First-principles data

RPBE//r2SCAN+rVV10 run on alpha-cristobalite SiO2 (101) surface bearing 4.9 F per square nanometre, ligand transfer F* + HCl → Cl* + HF, which hands Cl to a top Si atom (originally bonded to 3 O and 1 F), in-plane supercell area: 1.63 nm2 (remark: r2SCAN+rVV10 missed its lab check on barriers) finished: E(TS) − E(adsorbed state) = 1.82 eV, energy of the TS referenced to the separated reactants = 1.89 eV, reverse activation barrier relative to the adsorbed products = 1.34 eV, highest overall barrier between any state and a later state, with the desorption step counted = 1.89 eV
rev-vdW-DF2//r2SCAN+rVV10 run on H-terminated Ge(100)-(2×1), one H per surface dimer atom, reaction Ge-H* + Ge2H6 → Ge-GeH3* + GeH4, 1.28 nm² periodic slab model (remark: not checked against measurements) finished: reaction energy before product desorption, relative to the separated reactants = -0.43 eV, reaction energy from the separated reactants to the separated products = -0.30 eV, ΔE_des (gaseous product) = 0.13 eV
rev-vdW-DF2 run on hydrogen adatom on free-standing monolayer hexagonal BN (remark: the conduction band edge is a weakly bound state; such values missed their lab check) finished: Ec − ε(+/0) = 2.52 eV, Ec − ε(0/-) = 2.42 eV
HSE06-D3(BJ)//r2SCAN+rVV10 run on amorphous Si3N4 with surface densities of 4.3 NH2 and 4.3 NH per nm², inhibitor layer of hexanethiol (bound by HexSH → C6H13S* + H*, opening a bond of the surface), 1.16 nm² periodic slab model (remark: r2SCAN+rVV10 missed its lab check on layers' densities and losses; one patch of a glass that a learned potential made; sensitive to the site; the slab has a lower form; this layer may not form) finished: ΔE_rxn per added molecule, 0 → 0.9 nm⁻² = -1.76 eV, ΔE_rxn per added molecule, 0.9 → 1.7 nm⁻² = -1.18 eV, ΔE_rxn per added molecule, 1.7 → 2.6 nm⁻² = -0.80 eV, ΔE_rxn per added molecule, 2.6 → 3.4 nm⁻² = -0.12 eV
r2SCAN run on amorphous InGaZnO4, O atom (neighbours Zn at 1.85 Å (which has 3 O), Zn at 1.97 Å (5 O), In at 2.09 Å (5 O); 2.97 Å from the defect) at an O vacancy (charge +2; the missing O was bonded to 2 In, 1 Ga and 1 Zn; nearest metals Zn at 2.5 Å, In at 2.5 Å, Ga at 2.7 Å, In at 2.8 Å and Zn at 3.1 Å) (remark: not checked against measurements; a learned potential made the glass; without the cell's charged background, about 0.2 eV higher per unit of positive charge; with the core hole its sign may differ) finished: ΔEB(O 1s, initial state) with respect to the pristine-film O average = -0.14 eV, initial-state ΔBE(O 1s) vs. the same atom without the defect = 0.54 eV
harmonic transition-state theory on optB88-vdW//rev-vdW-DF2 run on elementary step cyclo[C(O)CH2CHCHCHCHCHCH]* → cyclo[C(O)CHCHCHCHCHCHCH]* + H* on the Cu(111) surface (remark: the same calculation in rev-vdW-DF2 missed its lab check on barriers) finished: decadic logarithm of the forward rate coefficient in s⁻¹ at 200 °C = 3.1, decadic logarithm of the forward rate coefficient in s⁻¹ at 300 °C = 4.9, decadic logarithm of the forward rate coefficient in s⁻¹ at 400 °C = 6.2, log₁₀(k_−1/s⁻¹), reverse step, per site with θ = 1 for each reacting adsorbate, T = 300 °C = 6.2, log10 of the probability of reaction per surface impingement from the gas at 300 °C = -3.8
r2SCAN run on a-Ga-Zn-O (cation ratio Ga:Zn = 1:5), O atom (bonded to 1 Ga and 2 Zn; 3.59 Å from the defect) at interstitial H (charge -1; as a hydroxyl; nearest metals Ga at 2.4 Å, Zn at 2.5 Å, Zn at 2.5 Å, Zn at 2.6 Å and Zn at 3.0 Å) (remark: such values missed their lab check; a learned potential made the glass; it may ionize in a larger cell; metals trap two of the electrons, and in HSE06 such forms are almost never as stable as charge +1; includes a lasting rearrangement of the glass) finished: oxygen-17 quadrupolar coupling C_Q = 3.15 MHz, electric-field-gradient (EFG) asymmetry η = 0.84
r2SCAN+rVV10 run on clean silicon (100) surface with buckled Si-Si dimers and p(2×2) periodicity, etch step (*Si)2(*SiBr)SiBr → (*Si)2SiBr2 + *Si (Br moving from its neighbour; once the site has reacted with 1 Br2), in-plane supercell area: 1.18 nm2 finished: change in zero-point energy from initial state to transition state = -0.04 eV
HSE06 on r2SCAN+rVV10 geometries run on o-ZrO2 (Pca21) with Ge on 12.5% of cation sites in a clustered arrangement, Zr28Ge4O64 cell relaxed to zero stress, P reversal in 32 f.u., lowest-energy path obtained with no constraints imposed finished: calculated band-gap energy (at the transition state) = 5.28 eV
RPBE//rev-vdW-DF2 run on the reaction Al(N(CH3)2)(CH3)* → Al(N(CH3)2)* + CH3* on Al/Sc-terminated Al3Sc(111) (remark: this method puts whole depositions too far uphill) finished: ΔEr (each adsorbed species calculated separately) = 0.38 eV
r2SCAN run on cubic Sc2O3 (Ia-3), vacancy of O, charge 0, atom: Sc with 5 O at 2.07 to 2.15 Å, 2.2 Å from the defect (remark: leaves out electrons in basins with no nucleus) finished: ground-state Bader charge of Sc = 1.82 e, change in Sc Bader charge relative to the perfect crystal = -0.25 e
PBEsol ΔSCF on r2SCAN geometries run on m-HfO2(001) between two Ti3AlC(001) contacts, Ti atom (bonded to 1 O at 2.32 Å, 3 Al at 2.73 to 3.07 Å and 4 Ti at 2.89 to 3.00 Å; 2.3 Å from the defect's centre; 0.3 Å outside the electrode's outer plane) at a C vacancy (2.0 Å into the electrode from the electrode's outer plane) in a stack (remark: atoms' shifts narrowly missed their lab check; one small model of the interface; the stack's own moments are left out) finished: change in the same atom's Ti 2p binding energy on introducing the defect = -0.04 eV, Ti 2p ΔBE, initial-state part (with defect minus without, same atom) = 0.04 eV, core-hole screening contribution to the Ti 2p shift with respect to the same atom in the absence of the defect = -0.08 eV